First-principles data

Crystal	Space group	Theory	Result
Zr3Rh2PtAl3	P-62m	r2SCAN	Fermi-level density of states 0.47 per eV per atom
Cr3 Cu2 Mn1 O8	R-3m	r2SCAN+U	saturation magnetic polarisation Js 0.89 T; spin polarisation at the Fermi level 100 %
Sc3HfGa4	Pmma	r2SCAN	magnetization M 0.00 μB/atom
NaBaCe2(CO3)4F	P63/mmc	HSE06	largest absolute integrated magnetization in any Ce atomic sphere 0.94 Bohr magnetons
Y2Cu4InGe3	P-4m2	r2SCAN	plasma frequency 4.57 eV; r.m.s. Fermi speed 6.83 ×10⁵ m/s; ρ0λ product 17.1 ×10⁻¹⁶ Ω m²; minimum plasma frequency 3.60 eV; largest principal plasma frequency 4.98 eV; ρ0λ along the best axis 14.5 ×10⁻¹⁶ Ω m²
Sr2Cu2Zn3	C2/m	r2SCAN	Fermi-level density of states 0.50 per eV per atom
C6H5ClN2O2	P-1	r2SCAN+rVV10	average Bader volume per C atom 9.2 Å3; average Bader volume per H atom 4.7 Å3; average Bader volume per O atom 15.4 Å3; average Bader volume per N atom 11.5 Å3; average Bader volume per Cl atom 29.8 Å3
Ca1 Mn1 O2	Pmmn	r2SCAN+U	G-modulus 69.4 GPa; Young's modulus E 178 GPa; Poisson ratio (ν) 0.28; D_calc 4.29 g/cm^3; bulk modulus 135 GPa; universal anisotropy factor AU 0.25